{"formula": "Co5Cu3", "sg": "Fmm2", "xc": "DFT-LDA", "density of states within about 0.2 eV of the Fermi level [states/eV per atom]": 1.035, "spin polarisation near the Fermi level [%]": -65.45, "largest spin moment on one atom [μB]": 1.488}
{"formula": "CuIn2SnO6", "sg": "P-6m2", "xc": "r2SCAN meta-GGA", "density of states within about 0.2 eV of the Fermi level [states/eV per atom]": 0.096, "spin polarisation near the Fermi level [%]": -50.81, "largest spin moment on one atom [μB]": 0.708}
{"formula": "HNiSnSr", "sg": "P4/nmm", "case": "under biaxial strain of -1.2% in the (100) plane", "xc": "DFT-LDA", "density of states within about 0.2 eV of the Fermi level [states/eV per atom]": 0.352, "energy relative to the unstrained cell [meV/atom]": 1.874, "mean in-plane stress, positive in tension [GPa]": -1.295}
{"formula": "MnFeCo3Ni3", "sg": "P4mm", "case": "+1.5% uniaxial strain along [001]", "xc": "DFT (PBEsol)", "density of states within about 0.2 eV of the Fermi level [states/eV per atom]": 1.239, "spin polarisation near the Fermi level [%]": -2.27, "largest spin moment on one atom [μB]": 2.645, "energy relative to the unstrained cell [meV/atom]": 1.295, "uniaxial stress, positive in tension [GPa]": 2.341}